DFT results

With HSE06+D3, we obtain for HfSeH₂ (R3̄m, No. 166) a calculated energy gap of 1.27 eV.
With GGA-PBEsol, we obtain for CoTi₃Si₂ (Pnnm, No. 58) a ΔE_f of -0.76 eV/atom.
Calculations on the (112̄0) HfSrP₂ surface (R3m, No. 160) (9.6-Å-thick slab) with DFT-LDA (remark: doubtful: it includes the strain energy of another functional's geometry) yield a γ_surf of 1.23 J m⁻².
Calculations on a (11-20) film of ordered YAs₀.₅Sb₀.₅ (roughly 8 angstroms thick, using the ordered phase's crystallographic axes) with HSE yield an ionization energy of 3.95 eV.
With vdW-DF-C09, we obtain for the (100) Zn₂Ag₃Mg₃ surface (Immm, No. 71) (8.3-Å-thick slab) (remark: doubtful) a density of states N(E) averaged over approximately E_F ± 0.2 eV of 0.227 states/eV per atom.
Calculations on the (100) Ga₂IrLa₅ surface (Pbam, No. 55) (11.9-Å-thick slab) with GGA-PBEsol yield a calculated energy gap of 0.00 eV.
Calculations on Cu4ICl3 (P-43m) with DFT-LDA yield a volume per atom of 20.0 Å^3/atom.
With GGA-PBEsol, we obtain for GaCuGe₃ (P3₁21, No. 152) a density of states N(E) averaged over approximately E_F ± 0.4 eV of 0.387 states/eV per atom.
Calculations on a Co dopant on a W site (6-fold site) in W₂As₃ (C2/m, No. 12) (on 1 of 12 sublattice sites) with r²SCAN yield a lattice parameter a of 13.18 Å, a b-axis length of 3.355 Å, a lattice constant c of 9.504 Å, an average distance from the impurity site to the 6 nearest atoms of 2.464 Å and a ΔV_atom/V_atom of -1.115 %.
With HSE, we obtain for the (110) CuMg₄O₅ surface (I4/mmm, No. 139) (8.4-Å-thick slab) an ionization energy of 3.78 eV.
Calculations on Ni₃RuY₄ (P4/mmm, No. 123) with N12 yield a density of states N(E) averaged over approximately E_F ± 0.4 eV of 0.583 states/eV per atom.
With vdW-DF2, we obtain for As substituting for Sn (site 3 of 6) in SiSn (Pm) (1 in 12) (remark: doubtful) an energy of substitution of -0.37 eV.